formula & space group & system & theory & remark & ΔE relative to the Pm ordered structure (54% unlike pairs) [meV/atom] \\
\hline
Ni6PtPd3 & Cm & Cm ordered phase, 36% dissimilar pairs & r2SCAN+rVV10 & doubtful: it includes the strain energy of another functional's geometry & -14.05 \\